Compound; Symmetry; Case; Functional; Remark; Average energy required to remove all H2O [eV per molecule]
MgSO3·5H2O; P1, No. 1; species: H2O, start: crystal; r²SCAN+rVV10; the crystal is unstable; 0.61
LiOH; P1, No. 1; species: H2O, start: crystal; r²SCAN+rVV10; the crystal is unstable; 1.29